harmonic transition-state theory on RPBE//rev-vdW-DF2 predicts that the reaction AlH(N(CH3)3)* → AlH* + N(CH3)3* on Al-terminated RuAl(100) (remark: no saddle was found on the path) has a log10 k_f(200 °C) in s⁻¹ of 12.4, a log10 k_f(300 °C) in s⁻¹ of 12.8, a log10 k_f(400 °C) in s⁻¹ of 13.1 and a common logarithm of the rate constant of the back reaction in s⁻¹ per site, at 300 °C and unit coverages of 10.9. harmonic transition-state theory on optB88-vdW//rev-vdW-DF2 predicts that the reaction Al(N(CH3)2)(CH3)2* → Al(N(CH3)2)(CH3)* + CH3* on Mo(321) (remark: the same calculation in rev-vdW-DF2 missed its lab check on barriers) has a log10 k_f(200 °C) in s⁻¹ of 12.6, a log10 k_f(300 °C) in s⁻¹ of 12.7, a log10 k_f(400 °C) in s⁻¹ of 12.8, a common logarithm of the rate constant of the back reaction in s⁻¹ per site, at 300 °C and unit coverages of 6.5 and a log10 of the probability of reaction per surface impingement from the gas at 300 °C of 0.0. harmonic transition-state theory on r²SCAN+rVV10//rev-vdW-DF2 predicts that the elementary step AlH3(N(CH3)3)* → AlH2(N(CH3)3)* + H* over the Ir(111) slab (remark: the same calculation in rev-vdW-DF2 missed its lab check on barriers; it probably has a faster way to split) has a log10 k_f(200 °C) in s⁻¹ of 12.0, a log10 k_f(300 °C) in s⁻¹ of 12.2, a log10 k_f(400 °C) in s⁻¹ of 12.4, a common logarithm of the rate constant of the back reaction in s⁻¹ per site, at 300 °C and unit coverages of 11.5 and a log10 of the probability of reaction per surface impingement from the gas at 300 °C of 0.0. harmonic transition-state theory on optB88-vdW//rev-vdW-DF2 gives the reaction Co(tmeda)(CH3)Cl* → Co(tmeda)Cl* + CH3* on Al/Co-terminated CoAl(110) (tmeda: tetramethylethylenediamine) (remark: the same calculation in rev-vdW-DF2 missed its lab check on barriers) a log10 k_f(200 °C) in s⁻¹ of 12.8, a log10 k_f(300 °C) in s⁻¹ of 12.8, a log10 k_f(400 °C) in s⁻¹ of 12.9 and a common logarithm of the rate constant of the back reaction in s⁻¹ per site, at 300 °C and unit coverages of 4.6. harmonic transition-state theory on optB88-vdW//rev-vdW-DF2 predicts that detachment of CH3C(CH2)CHC(CH2)CH2 from the Ru adatom of Ru(CH3C(CH2)CHC(CH2)CH2)* on Ru(10-15), with CH3C(CH2)CHC(CH2)CH2 remaining on the surface (remark: the same calculation in rev-vdW-DF2 missed its lab check on barriers; an earlier saddle may be higher; no saddle, and the path may rise further) has a log10 k_f(200 °C) in s⁻¹ of 6.5, a log10 k_f(300 °C) in s⁻¹ of 7.5, a log10 k_f(400 °C) in s⁻¹ of 8.3 and a common logarithm of the rate constant of the back reaction in s⁻¹ per site, at 300 °C and unit coverages of 6.5. harmonic transition-state theory on rev-vdW-DF2 predicts that SiH3CH2CHCH2 dissociation into CH2CHCH2 and SiH3 on the Ni-terminated (100) surface of δ-Ni2Si (lattice axes b < a < c) (remark: this method missed its lab check on barriers; the barrier may be too low, as DFT didn't follow the whole path; it probably has a faster way to split) has a log10 k_f(200 °C) in s⁻¹ of 0.4, a log10 k_f(300 °C) in s⁻¹ of 2.7, a log10 k_f(400 °C) in s⁻¹ of 4.3, a common logarithm of the rate constant of the back reaction in s⁻¹ per site, at 300 °C and unit coverages of 0.5 and a log10 of the probability of reaction per surface impingement from the gas at 300 °C of 0.0. harmonic transition-state theory on RPBE//rev-vdW-DF2 predicts that the reaction SiH2OC(CH3)(CHC(CH3)(O))* → SiHOC(CH3)(CHC(CH3)(O))* + H* on Ni/Si-terminated NiSi(010) (axes b < a < c) has a log10 k_f(200 °C) in s⁻¹ of 12.2, a log10 k_f(300 °C) in s⁻¹ of 12.4, a log10 k_f(400 °C) in s⁻¹ of 12.6 and a common logarithm of the rate constant of the back reaction in s⁻¹ per site, at 300 °C and unit coverages of 10.2. harmonic transition-state theory on optB88-vdW//rev-vdW-DF2 predicts that loss of one O atom from adsorbed MoOI3 to the surface, forming MoI3* and O*, on Si-terminated MoSi2(112) in the tetragonal phase (remark: the same calculation in rev-vdW-DF2 missed its lab check on barriers; the saddle has no imaginary mode on a rigid slab; further bonds break past the saddle) has a log10 k_f(200 °C) in s⁻¹ of 11.5, a log10 k_f(300 °C) in s⁻¹ of 11.6, a log10 k_f(400 °C) in s⁻¹ of 11.7 and a common logarithm of the rate constant of the back reaction in s⁻¹ per site, at 300 °C and unit coverages of 4.7. harmonic transition-state theory on RPBE//rev-vdW-DF2 predicts that cyclo[CH2CH2CH2CHCH]* -> cyclo[CH2CH2CHCHCH]* + H* on Si-terminated NiSi2(111) has a log10 k_f(200 °C) in s⁻¹ of 3.9, a log10 k_f(300 °C) in s⁻¹ of 5.7, a log10 k_f(400 °C) in s⁻¹ of 6.9, a common logarithm of the rate constant of the back reaction in s⁻¹ per site, at 300 °C and unit coverages of 7.7 and a log10 of the probability of reaction per surface impingement from the gas at 300 °C of -10.8. harmonic transition-state theory on r²SCAN+rVV10//rev-vdW-DF2 predicts that the reaction cyclo[CH(SiH)CHCHCHCH]* → (Cp)* + SiH* on Si-terminated TaSi2(10-12) (remark: the same calculation in rev-vdW-DF2 missed its lab check on barriers) has a log10 k_f(200 °C) in s⁻¹ of 6.8, a log10 k_f(300 °C) in s⁻¹ of 8.2, a log10 k_f(400 °C) in s⁻¹ of 9.2 and a common logarithm of the rate constant of the back reaction in s⁻¹ per site, at 300 °C and unit coverages of 6.9. harmonic transition-state theory on r²SCAN+rVV10//rev-vdW-DF2 predicts that the reaction Hf(N(CH3)2)2* → Hf(N(CH3)2)* + N(CH3)2* on Si-terminated HfSi(210) (axes b < c < a) (remark: the same calculation in rev-vdW-DF2 missed its lab check on barriers; the saddle has no imaginary mode on a rigid slab) has a log10 k_f(200 °C) in s⁻¹ of -4.9, a log10 k_f(300 °C) in s⁻¹ of -1.7, a log10 k_f(400 °C) in s⁻¹ of 0.5 and a common logarithm of the rate constant of the back reaction in s⁻¹ per site, at 300 °C and unit coverages of 8.5. harmonic transition-state theory on optB88-vdW//rev-vdW-DF2 predicts that the reaction EtCpH* → (EtCp)* + H* on Si-terminated CoSi2(111) (EtCpH: 1-ethylcyclopentadiene) (remark: the same calculation in rev-vdW-DF2 missed its lab check on barriers) has a log10 k_f(200 °C) in s⁻¹ of 8.5, a log10 k_f(300 °C) in s⁻¹ of 9.6, a log10 k_f(400 °C) in s⁻¹ of 10.4, a common logarithm of the rate constant of the back reaction in s⁻¹ per site, at 300 °C and unit coverages of 7.9 and a log10 of the probability of reaction per surface impingement from the gas at 300 °C of -0.8. harmonic transition-state theory on RPBE//rev-vdW-DF2 predicts that Al(N(CH3)2)Cp* → Al(N(CH3)2)* + Cp* on Al/Sc-terminated Al3Sc(111) (* = adsorbed) has a log10 k_f(200 °C) in s⁻¹ of 7.7, a log10 k_f(300 °C) in s⁻¹ of 8.5, a log10 k_f(400 °C) in s⁻¹ of 9.2 and a common logarithm of the rate constant of the back reaction in s⁻¹ per site, at 300 °C and unit coverages of 1.6. harmonic transition-state theory on RPBE//rev-vdW-DF2 predicts that the elementary step Ir(CH2CHCH2)* → Ir(CH2CHCH)* + H* at the Al/Ir-terminated (110) surface of IrAl has a log10 k_f(200 °C) in s⁻¹ of 4.0, a log10 k_f(300 °C) in s⁻¹ of 5.5, a log10 k_f(400 °C) in s⁻¹ of 6.5 and a common logarithm of the rate constant of the back reaction in s⁻¹ per site, at 300 °C and unit coverages of 5.3. harmonic transition-state theory on rev-vdW-DF2 gives the reaction SiCl(CH3)3* → Si(CH3)3* + Cl* on Co(0001) (remark: this method missed its lab check on barriers) a log10 k_f(200 °C) in s⁻¹ of 5.5, a log10 k_f(300 °C) in s⁻¹ of 6.6, a log10 k_f(400 °C) in s⁻¹ of 7.4, a common logarithm of the rate constant of the back reaction in s⁻¹ per site, at 300 °C and unit coverages of -0.2 and a log10 of the probability of reaction per surface impingement from the gas at 300 °C of -4.9. harmonic transition-state theory on r²SCAN+rVV10//rev-vdW-DF2 predicts that the reaction CH2CHCHCH* + O* → CH2CHCHC* + OH* on Rh(111) (remark: the same calculation in rev-vdW-DF2 missed its lab check on barriers; the slab's lower magnetic state isn't used) has a log10 of the forward rate coefficient in s⁻¹ per surface site at 200 °C, for unit coverages of the reactants of 0.7, a log10 of the forward rate coefficient in s⁻¹ per surface site at 300 °C, for unit coverages of the reactants of 2.9, a log10 of the forward rate coefficient in s⁻¹ per surface site at 400 °C, for unit coverages of the reactants of 4.5 and a common logarithm of the rate constant of the back reaction in s⁻¹ per site, at 300 °C and unit coverages of 2.6. harmonic transition-state theory on r²SCAN+rVV10//rev-vdW-DF2 gives the reaction acac* + NH3* → Hacac* + NH2* on Ni(111) (Hacac: acetylacetone (enol), acac: acetylacetonate) (remark: the same calculation in rev-vdW-DF2 missed its lab check on barriers) a log10 of the forward rate coefficient in s⁻¹ per surface site at 200 °C, for unit coverages of the reactants of 3.1, a log10 of the forward rate coefficient in s⁻¹ per surface site at 300 °C, for unit coverages of the reactants of 4.6, a log10 of the forward rate coefficient in s⁻¹ per surface site at 400 °C, for unit coverages of the reactants of 5.7 and a common logarithm of the rate constant of the back reaction in s⁻¹ per site, at 300 °C and unit coverages of 10.8. harmonic transition-state theory on r²SCAN+rVV10//rev-vdW-DF2 predicts that the cleavage of adsorbed SiClI into adsorbed SiCl and one I adatom on the Si-terminated (021) face of TiSi2 in the C49 structure (lattice constants ordered a < c < b) (remark: the same calculation in rev-vdW-DF2 missed its lab check on barriers; the saddle is mainly another motion than the bond's breaking) has a log10 k_f(200 °C) in s⁻¹ of 9.8, a log10 k_f(300 °C) in s⁻¹ of 10.3, a log10 k_f(400 °C) in s⁻¹ of 10.7 and a common logarithm of the rate constant of the back reaction in s⁻¹ per site, at 300 °C and unit coverages of 2.4. harmonic transition-state theory on RPBE//rev-vdW-DF2 gives splitting of Hf(HBr)NBr* into HfNBr* + HBr* on the mixed hafnium/nitrogen-terminated HfN(100) surface (remark: the program warned about an electronic state; freeing the products takes more than this barrier; a reactant or product has no intact minimum; further bonds break past the saddle) a log10 k_f(200 °C) in s⁻¹ of 10.6, a log10 k_f(300 °C) in s⁻¹ of 11.0 and a log10 k_f(400 °C) in s⁻¹ of 11.3. harmonic transition-state theory on r²SCAN+rVV10//rev-vdW-DF2 predicts that CH2NCH_ad → CH2NC_ad + H_ad on IrSi (011) (Si-terminated, axes b < a < c) (remark: the same calculation in rev-vdW-DF2 missed its lab check on barriers) has a log10 k_f(200 °C) in s⁻¹ of 5.7, a log10 k_f(300 °C) in s⁻¹ of 7.0, a log10 k_f(400 °C) in s⁻¹ of 7.9 and a common logarithm of the rate constant of the back reaction in s⁻¹ per site, at 300 °C and unit coverages of 5.3. harmonic transition-state theory on r²SCAN+rVV10//rev-vdW-DF2 gives the reaction CH3CCHCCH2* → CH2CCHCCH2* + H* on Al/Ni-terminated NiAl(110) (remark: the same calculation in rev-vdW-DF2 missed its lab check on barriers) a log10 k_f(200 °C) in s⁻¹ of 7.2, a log10 k_f(300 °C) in s⁻¹ of 8.2, a log10 k_f(400 °C) in s⁻¹ of 8.9 and a common logarithm of the rate constant of the back reaction in s⁻¹ per site, at 300 °C and unit coverages of 7.7. harmonic transition-state theory on rev-vdW-DF2 gives the reaction MoO(NH)(OH)Cl2* → MoO(NH)(OH)Cl* + Cl* on Mo/N-terminated β-Mo2N(001) (remark: this method missed its lab check on barriers) a log10 k_f(200 °C) in s⁻¹ of 12.1, a log10 k_f(300 °C) in s⁻¹ of 12.2, a log10 k_f(400 °C) in s⁻¹ of 12.3 and a common logarithm of the rate constant of the back reaction in s⁻¹ per site, at 300 °C and unit coverages of 4.1. harmonic transition-state theory on r²SCAN+rVV10//rev-vdW-DF2 predicts that CHNH(ads) → HCN(ads) + H(ads) on the W(110) surface (remark: the same calculation in rev-vdW-DF2 missed its lab check on barriers) has a log10 k_f(200 °C) in s⁻¹ of 3.2, a log10 k_f(300 °C) in s⁻¹ of 4.9, a log10 k_f(400 °C) in s⁻¹ of 6.2 and a common logarithm of the rate constant of the back reaction in s⁻¹ per site, at 300 °C and unit coverages of -3.9. harmonic transition-state theory on rev-vdW-DF2 predicts that the fragmentation of adsorbed CH3CCH into CH3C and CH adspecies on Al-terminated Al3Ti(110) (remark: this method missed its lab check on barriers) has a log10 k_f(200 °C) in s⁻¹ of 3.2, a log10 k_f(300 °C) in s⁻¹ of 4.9, a log10 k_f(400 °C) in s⁻¹ of 6.2, a common logarithm of the rate constant of the back reaction in s⁻¹ per site, at 300 °C and unit coverages of 7.2 and a log10 of the probability of reaction per surface impingement from the gas at 300 °C of 0.0. harmonic transition-state theory on r²SCAN+rVV10//rev-vdW-DF2 predicts that the elementary step Ti(N(CH3)2)(NH)* + H* → Ti(NH)* + HN(CH3)2* over TiN(100) with mixed N/Ti termination (remark: the same calculation in rev-vdW-DF2 missed its lab check on barriers; the saddle is only one stage's, and another may be higher; DFT didn't follow the whole path) has a log10 of the forward rate coefficient in s⁻¹ per surface site at 200 °C, for unit coverages of the reactants of -6.4, a log10 of the forward rate coefficient in s⁻¹ per surface site at 300 °C, for unit coverages of the reactants of -2.9, a log10 of the forward rate coefficient in s⁻¹ per surface site at 400 °C, for unit coverages of the reactants of -0.5 and a common logarithm of the rate constant of the back reaction in s⁻¹ per site, at 300 °C and unit coverages of 8.7. harmonic transition-state theory on optB88-vdW//rev-vdW-DF2 predicts that the reaction cyclo[CCH2CHCHCHCHCH2CH]* → cyclo[CCH2CHCHCHCHCHCH]* + H* on Al-terminated θ-CuAl2(001) (remark: the same calculation in rev-vdW-DF2 missed its lab check on barriers) has a log10 k_f(200 °C) in s⁻¹ of 3.2, a log10 k_f(300 °C) in s⁻¹ of 4.8, a log10 k_f(400 °C) in s⁻¹ of 6.0 and a common logarithm of the rate constant of the back reaction in s⁻¹ per site, at 300 °C and unit coverages of 4.8. harmonic transition-state theory on RPBE//rev-vdW-DF2 gives the RhCl3 + AlI2 → AlClI2 + RhCl2 reaction with all species adsorbed on Al/Rh-terminated RhAl(110) (remark: a pose with a barely broken bond is lower; close to its periodic image, so may depend on the cell's size) a log10 of the forward rate coefficient in s⁻¹ per surface site at 200 °C, for unit coverages of the reactants of 9.0, a log10 of the forward rate coefficient in s⁻¹ per surface site at 300 °C, for unit coverages of the reactants of 9.6, a log10 of the forward rate coefficient in s⁻¹ per surface site at 400 °C, for unit coverages of the reactants of 10.0 and a common logarithm of the rate constant of the back reaction in s⁻¹ per site, at 300 °C and unit coverages of 1.4. harmonic transition-state theory on r²SCAN+rVV10//rev-vdW-DF2 predicts that CCC(ads) → C2(ads) + C(ads) on Si-terminated Mo5Si3(110) (remark: the same calculation in rev-vdW-DF2 missed its lab check on barriers; the saddle has no imaginary mode on a rigid slab) has a log10 k_f(200 °C) in s⁻¹ of -8.0, a log10 k_f(300 °C) in s⁻¹ of -4.3, a log10 k_f(400 °C) in s⁻¹ of -1.8 and a common logarithm of the rate constant of the back reaction in s⁻¹ per site, at 300 °C and unit coverages of 6.9. harmonic transition-state theory on r²SCAN+rVV10//rev-vdW-DF2 gives the reaction SiCl3F* → SiCl3* + F* on Si-terminated Mo3Si(110) (remark: the same calculation in rev-vdW-DF2 missed its lab check on barriers; DFT didn't follow the whole path) a log10 k_f(200 °C) in s⁻¹ of 7.1, a log10 k_f(300 °C) in s⁻¹ of 8.0, a log10 k_f(400 °C) in s⁻¹ of 8.6, a common logarithm of the rate constant of the back reaction in s⁻¹ per site, at 300 °C and unit coverages of 2.1 and a log10 of the probability of reaction per surface impingement from the gas at 300 °C of -4.6. harmonic transition-state theory on r²SCAN+rVV10//rev-vdW-DF2 gives the reaction SiF2I* → SiF2* + I* on Si-terminated NbSi2(10-12) (remark: the same calculation in rev-vdW-DF2 missed its lab check on barriers) a log10 k_f(200 °C) in s⁻¹ of 11.4, a log10 k_f(300 °C) in s⁻¹ of 11.7, a log10 k_f(400 °C) in s⁻¹ of 11.8 and a common logarithm of the rate constant of the back reaction in s⁻¹ per site, at 300 °C and unit coverages of 7.6. harmonic transition-state theory on optB88-vdW//rev-vdW-DF2 predicts that the reaction AlCl2F* → AlClF* + Cl* on Al-terminated γ-TiAl(110) (remark: the same calculation in rev-vdW-DF2 missed its lab check on barriers) has a log10 k_f(200 °C) in s⁻¹ of 9.5, a log10 k_f(300 °C) in s⁻¹ of 10.1, a log10 k_f(400 °C) in s⁻¹ of 10.5, a common logarithm of the rate constant of the back reaction in s⁻¹ per site, at 300 °C and unit coverages of 11.8 and a log10 of the probability of reaction per surface impingement from the gas at 300 °C of 0.0. harmonic transition-state theory on optB88-vdW//rev-vdW-DF2 gives loss of one H atom from adsorbed CH2CH to the surface, forming CH2C* and H*, on Si-terminated WSi2(112) in the tetragonal phase (remark: the same calculation in rev-vdW-DF2 missed its lab check on barriers; the barrier may be too low, as DFT didn't follow the whole path) a log10 k_f(200 °C) in s⁻¹ of 3.5, a log10 k_f(300 °C) in s⁻¹ of 5.2 and a log10 k_f(400 °C) in s⁻¹ of 6.4.